When BiNbO4 (phase not stated) is measured, the density is 7.297 g/cm³ (from XRD lattice parameters).
Task: estimate the r2SCAN+rVV10 result for BiNbO4 (C2/c).
Answer: density 7.77 g/cm³, energy above competing phases 10 meV/atom and cohesive energy 5.80 eV/atom

Experiment gives LiGaO2 (Pna21) a density of 4.187 g/cm³ (orthorhombic, point group mm2, single crystal).
Task: estimate the r²SCAN result for beta-LiGaO2.
Answer: density 4.21 g/cm³, energy above competing phases -87 meV/atom and cohesive energy 4.74 eV/atom

Task: estimate the r2SCAN+rVV10 result for ZnBeS2 (I-42d, No. 122).
Answer: density 3.45 g/cm³, energy above competing phases 11 meV/atom and cohesive energy 4.03 eV/atom

In the lab, MgS (Fm-3m) shows a density of 2.68 g/cm³ (pycnometry) and a cohesive energy of 739 kJ/mol (heats of formation).
Task: estimate the r²SCAN result for MgS (F-43m, No. 216).
Answer: density 2.06 g/cm³, energy above competing phases 31 meV/atom and cohesive energy 3.98 eV/atom

Task: estimate the r²SCAN result for Ba4Nb2O9 (P321, No. 150).
Answer: density 5.64 g/cm³, energy above competing phases -29 meV/atom and cohesive energy 6.27 eV/atom

Task: estimate the r²SCAN result for Mn3Fe2Ge3 (P6_3/mcm, No. 193).
Answer: density 7.49 g/cm³, energy above competing phases 15 meV/atom, cohesive energy 3.97 eV/atom and states at Fermi level 0.44 per eV per atom

Q: What does r²SCAN give for LaSbSiO6 (P312)?
A: The density is 5.61 g/cm³, the energy above competing phases is 35 meV/atom and the cohesive energy is 5.82 eV/atom.

Task: estimate the r2SCAN+rVV10 result for TaF3 (C2/m, No. 12).
Answer: density 7.85 g/cm³ and cohesive energy 5.60 eV/atom

Task: estimate the r2SCAN+U result for AcCuO2 (R-3m).
Answer: density 6.75 g/cm³ and energy above competing phases 9 meV/atom

Q: What does vdW-DF3-opt2 give for Y2AsBr2 (R-3m)?
A: The density is 4.97 g/cm³, the energy above competing phases is 101 meV/atom and the states at Fermi level is 0.49 per eV per atom.

Q: What does r²SCAN give for Ag3CuZn4Ge2Si2Te12 (P1)?
A: The density is 5.39 g/cm³, the energy above competing phases is 46 meV/atom and the cohesive energy is 2.83 eV/atom.

Q: What does r2SCAN+rVV10 give for GaSb3O6 (P2_1/c, No. 14)?
A: The density is 5.77 g/cm³ and the cohesive energy is 4.44 eV/atom.

Q: What does r2SCAN+rVV10 give for GaAlSi6As2 (R3m)?
A: The density is 3.27 g/cm³, the energy above competing phases is 38 meV/atom and the cohesive energy is 4.35 eV/atom.

Task: estimate the r²SCAN result for Ti7N6 (R-3, No. 148).
Answer: density 5.26 g/cm³, energy above competing phases 3 meV/atom, cohesive energy 6.59 eV/atom and states at Fermi level 0.36 per eV per atom

Q: What does r²SCAN give for Zr7N6F2 (P-3m1, No. 164)?
A: The density is 6.69 g/cm³, the energy above competing phases is 73 meV/atom, the cohesive energy is 6.86 eV/atom and the states at Fermi level is 0.38 per eV per atom.

Q: What does r2SCAN+rVV10 give for MgAgAs-type YAuPb?
A: The density is 10.59 g/cm³, the energy above competing phases is -87 meV/atom, the cohesive energy is 4.56 eV/atom and the states at Fermi level is 0.04 per eV per atom.